Q: What does PW91 give for the (001) surface of YNbO4 (space group P2/c) (10.5 Å film) (remark: doubtful: it includes the strain energy of another functional's geometry)?
A: The surface energy is 0.84 J/m^2.

Task: estimate the PET-OMAD-S (machine-learned potential) result for Mo2 Ta1 Ti1(010) surface (space group Imm2) (8.9 Å film).
Answer: surface energy 2.63 J/m^2

Q: What does PBEsol give for Fe2 Gd1 Ge2(100) surface (space group I4/mmm) (4.0 Å film)?
A: The surface energy is 1.73 J/m^2.

Task: estimate the PBE result for Au1 Pd1 Sn2(101̄0) surface (space group P3̄m1) (7.3 Å film).
Answer: surface energy 0.69 J/m^2